| crystal | case | lab value | method | result |
|---|---|---|---|---|
| B2 AuCd | - | C11 = 90.3 GPa (bcc, ordered, single crystal), C12 = 82.9 GPa (bcc, single crystal, ordered), C44 = 43.9 GPa (bcc, single crystal, ordered) | rVV10 | electronic DOS in a window of about ±0.2 eV centered on the Fermi energy 0.258 states/eV per atom; ⟨v_F⟩ 14.94 10⁵ m/s; second-order elastic constant C11 90.50 GPa; second-order elastic constant C12 90.33 GPa; second-order elastic constant C44 35.64 GPa |
| cassiterite (tin(IV) oxide) | shear strain of +0.75% between the [100] and [001] directions | - | MACE-MPA-0+D3(BJ) (machine-learned potential) | min. optical phonon freq. at Γ (imag. as negative) 99.17 cm⁻¹ |